{"compound": "AlN(101̄0) with Al-OH and N-H surface groups, one on each top Al and N atom", "system": "reaction O-H* + InMe3 → O-InMe2* + CH4 (first ligand exchange), 0.93 nm² cell", "method": "r2SCAN+rVV10", "Bader charge of the reacting In atom at the transition state [e]": 1.44, "Bader charge of the reacting C atom at the transition state [e]": -0.45}